DFT results

| crystal | symmetry | method | result |
|---|---|---|---|
| LiCd2InSe4 | Cm | r²SCAN+rVV10 | average atomic basin volume of lithium from Bader analysis 3.8 Å3; average atomic basin volume of cadmium from Bader analysis 21.8 Å3; average atomic basin volume of indium from Bader analysis 21.3 Å3; average atomic basin volume of selenium from Bader analysis 37.1 Å3 |
| Ta6RuGa | Pm-3 | DFT-r2SCAN | average atomic basin volume of tantalum from Bader analysis 16.4 Å3; average atomic basin volume of ruthenium from Bader analysis 20.6 Å3; average atomic basin volume of gallium from Bader analysis 17.0 Å3 |
| Y4CON2 | I4/mmm | DFT-r2SCAN | average atomic basin volume of yttrium from Bader analysis 13.3 Å3; average atomic basin volume of carbon from Bader analysis 18.6 Å3; average atomic basin volume of oxygen from Bader analysis 14.3 Å3; average atomic basin volume of nitrogen from Bader analysis 16.7 Å3 |
| C18H13F3INO2 | P-1 | r²SCAN+rVV10 | average atomic basin volume of carbon from Bader analysis 9.6 Å3; average atomic basin volume of hydrogen from Bader analysis 6.4 Å3; average atomic basin volume of oxygen from Bader analysis 14.0 Å3; average atomic basin volume of nitrogen from Bader analysis 14.6 Å3; average atomic basin volume of iodine from Bader analysis 45.3 Å3; average atomic basin volume of fluorine from Bader analysis 14.9 Å3 |
| CaCuZn4 | Pmma | DFT-r2SCAN | average atomic basin volume of calcium from Bader analysis 13.9 Å3; average atomic basin volume of copper from Bader analysis 15.5 Å3; average atomic basin volume of zinc from Bader analysis 18.1 Å3 |
| Sr3SnBr4F4 | P4mm | DFT-r2SCAN | average atomic basin volume of strontium from Bader analysis 17.3 Å3; average atomic basin volume of tin from Bader analysis 20.3 Å3; average atomic basin volume of bromine from Bader analysis 34.2 Å3; average atomic basin volume of fluorine from Bader analysis 13.6 Å3 |
| La2MnPt4Ga3 | P-4m2 | DFT-r2SCAN | average atomic basin volume of lanthanum from Bader analysis 21.1 Å3; average atomic basin volume of manganese from Bader analysis 13.0 Å3; average atomic basin volume of platinum from Bader analysis 24.2 Å3; average atomic basin volume of gallium from Bader analysis 14.3 Å3 |
| ScHfP2 | I41/amd | DFT-r2SCAN | average atomic basin volume of scandium from Bader analysis 10.4 Å3; average atomic basin volume of hafnium from Bader analysis 13.3 Å3; average atomic basin volume of phosphorus from Bader analysis 24.5 Å3 |
| NaCuCrTe3 | P21/m | r²SCAN+rVV10 | average atomic basin volume of sodium from Bader analysis 10.2 Å3; average atomic basin volume of copper from Bader analysis 14.3 Å3; average atomic basin volume of chromium from Bader analysis 12.0 Å3; average atomic basin volume of tellurium from Bader analysis 38.0 Å3 |
| Mn(NO3)2 | Pa-3 | r²SCAN+U | average atomic basin volume of manganese from Bader analysis 10.8 Å3; average atomic basin volume of nitrogen from Bader analysis 5.7 Å3; average atomic basin volume of oxygen from Bader analysis 14.2 Å3 |
| BaZnSiO4 | Cm | DFT-r2SCAN | average atomic basin volume of barium from Bader analysis 26.0 Å3; average atomic basin volume of zinc from Bader analysis 9.8 Å3; average atomic basin volume of silicon from Bader analysis 2.8 Å3; average atomic basin volume of oxygen from Bader analysis 17.2 Å3 |
| NaScF4 | P31 | DFT-r2SCAN | average atomic basin volume of sodium from Bader analysis 8.7 Å3; average atomic basin volume of scandium from Bader analysis 8.0 Å3; average atomic basin volume of fluorine from Bader analysis 14.4 Å3 |
| Cs2TeAt6 | Fm-3m | r²SCAN+rVV10 | average atomic basin volume of cesium from Bader analysis 41.7 Å3; average atomic basin volume of tellurium from Bader analysis 25.3 Å3; average atomic basin volume of astatine from Bader analysis 53.0 Å3 |
| Tl2SnS3 | C2/m | r²SCAN+rVV10 | average atomic basin volume of thallium from Bader analysis 28.9 Å3; average atomic basin volume of tin from Bader analysis 18.1 Å3; average atomic basin volume of sulfur from Bader analysis 29.0 Å3 |
| Cs2MgHg2Te4 | C2/m | r²SCAN+rVV10 | average atomic basin volume of cesium from Bader analysis 38.9 Å3; average atomic basin volume of magnesium from Bader analysis 7.7 Å3; average atomic basin volume of mercury from Bader analysis 26.5 Å3; average atomic basin volume of tellurium from Bader analysis 46.0 Å3 |
| CaNi2O4 | C2/m | r²SCAN+U | average atomic basin volume of calcium from Bader analysis 12.5 Å3; average atomic basin volume of nickel from Bader analysis 8.2 Å3; average atomic basin volume of oxygen from Bader analysis 12.4 Å3 |
| BaCuZnF7 | P21/c | DFT-r2SCAN | average atomic basin volume of barium from Bader analysis 23.1 Å3; average atomic basin volume of copper from Bader analysis 7.0 Å3; average atomic basin volume of zinc from Bader analysis 8.5 Å3; average atomic basin volume of fluorine from Bader analysis 12.8 Å3 |
| NiTeF6 | R-3 | r²SCAN+U | average atomic basin volume of nickel from Bader analysis 8.8 Å3; average atomic basin volume of tellurium from Bader analysis 13.1 Å3; average atomic basin volume of fluorine from Bader analysis 15.0 Å3 |
| LaMgNiSn2 | P4/nmm | DFT-r2SCAN | average atomic basin volume of lanthanum from Bader analysis 24.1 Å3; average atomic basin volume of magnesium from Bader analysis 8.0 Å3; average atomic basin volume of nickel from Bader analysis 16.8 Å3; average atomic basin volume of tin from Bader analysis 33.5 Å3 |
| Y3Fe2Ge3 | Cmcm | DFT-r2SCAN | average atomic basin volume of yttrium from Bader analysis 16.6 Å3; average atomic basin volume of iron from Bader analysis 16.7 Å3; average atomic basin volume of germanium from Bader analysis 25.2 Å3 |
| YCu3Ga4 | P4/mmm | DFT-r2SCAN | average atomic basin volume of yttrium from Bader analysis 16.0 Å3; average atomic basin volume of copper from Bader analysis 16.3 Å3; average atomic basin volume of gallium from Bader analysis 16.6 Å3 |
| CrI2Br | C2/m | r²SCAN+U+rVV10 | average atomic basin volume of chromium from Bader analysis 11.1 Å3; average atomic basin volume of iodine from Bader analysis 41.6 Å3; average atomic basin volume of bromine from Bader analysis 34.9 Å3 |
| MnPdAuZn | I-4m2 | DFT-r2SCAN | average atomic basin volume of manganese from Bader analysis 10.9 Å3; average atomic basin volume of palladium from Bader analysis 17.8 Å3; average atomic basin volume of gold from Bader analysis 20.5 Å3; average atomic basin volume of zinc from Bader analysis 11.7 Å3 |
| KMnCl3 | P4/mbm | r²SCAN+U | average atomic basin volume of potassium from Bader analysis 22.0 Å3; average atomic basin volume of manganese from Bader analysis 11.3 Å3; average atomic basin volume of chlorine from Bader analysis 30.7 Å3 |